Computed values

Within DFT (r2SCAN), a Zn atom (bonded to 4 O; 3.78 Å from the defect) at an O vacancy holding one H (charge +1; as H on metal; the missing O was bonded to 1 In, 1 Ga and 2 Zn; nearest metals Zn at 2.0 Å, Zn at 2.0 Å, In at 2.2 Å, Ga at 2.5 Å and Zn at 3.4 Å) in amorphous oxide with a metal composition of In:Ga:Zn = 1:1:2 (remark: such values missed their lab check; a learned potential made the glass) is found to have a quadrupole coupling C_Q of ⁶⁷Zn of -19.8 MHz and a field-gradient asymmetry η of 0.65.